AuPTe (space group Cm) (+2.4% uniaxial strain along [010]) was studied in DFT-PBEsol (remark: doubtful: the k-mesh, or the interpolation on it, may be too coarse), where its N(E) within ~0.2 eV of E_F equals 0.301 states/eV per atom. Within LAK, tetragonal Pt3RuTi2Si4 (space group P-4m2) (at 15 gigapascals) is found to have a N(E) within ~0.2 eV of E_F of 0.368 states/eV per atom.